Simulation summary

Crystal  Symmetry  Case  Theory  Remark  Result
ZnBa2O3  C2/c  phosphorus at the oxygen position (site 3 of 4), 1 in 12  HSE  -  calculated widest band gap in the vicinity of the Fermi level 1.974 eV; calculated electronic gap between occupied and empty levels 1.125 eV; total spin magnetic moment of the cell 1 μ_B; largest local magnetic moment (spin contribution) 0.343 μ_B
In5AsSb4  I-4  (100) surface, 20.3 Å film  WC  -  ionization potential 4.20 eV
InSb3Se6  P21/m  (010) surface, 6.1 Å film  HSE  doubtful  ionization potential 4.95 eV
Ag3SiTe4  Pmn21  -  HSE  doubtful: it includes the strain energy of another functional's geometry  heat of formation -0.13 eV/atom
IrFe3Ru5  Imm2  -  GGA-PBEsol  -  average DOS within approximately ±0.4 eV of the Fermi level 1.134 states/eV per atom; electron spin polarization in an energy window around E_F -13.61 %; largest local magnetic moment (spin contribution) 1.856 μ_B; mixing enthalpy with respect to I4/mmm IrRu8 and I4/mmm IrFe8 19.53 meV/atom
MnSb4Se7  C2/m  neutral interstitial oxygen, 36-atom cell, from the pure elements  HSE  not the ground state; doubtful: it includes the strain energy of another functional's geometry  E_form 0.02 eV
CuGdS2  P2_1/c  -  HSE  -  calculated E_gap 1.95 eV
VSiSb  P4/nmm  (100)-oriented surface, 7.0 Å film  HSE  doubtful: it includes the strain energy of another functional's geometry  surface energy γ 1.41 J/m2
CuTa8N9  R3m  close pair  HSE  doubtful: it includes the strain energy of another functional's geometry  pair association energy (negative favors association) -1.115 eV
TaY4N5  I4  (110)-oriented surface, 10.5 Å film  GGA-PBEsol  -  electron work function 2.14 eV
SnNbS2Se2  P-3m1  neutral antisite sulfur on the selenium sublattice, 24-atom cell  r2SCAN+D3(BJ)+SOC  -  average DOS within approximately ±0.4 eV of the Fermi level 0.303 states/eV per atom
CuSn2  Fm-3m  -  OFR2  doubtful  average DOS within approximately ±0.2 eV of the Fermi level 0.504 states/eV per atom; Fermi-surface average of v_F 10.58 10⁵ m/s
CuScBaSe3  P2_1/m  (010)-oriented surface, 4.0 Å film  HSEsol  -  calculated minimum direct band gap 3.069 eV
AlAu4Pd  Amm2  -  GGA-PBEsol  -  average DOS within approximately ±0.4 eV of the Fermi level 0.334 states/eV per atom
ZrHf5CO2  Cm  -  GGA-PBEsol  -  average volume per atom 15.3 Å³/atom
Nb3MoCo8  Cm  neutral Nb-on-Co antisite (site 6 of 6), 36-atom cell, from the pure elements  DFT-LDA  doubtful: it includes the strain energy of another functional's geometry  E_form 0.23 eV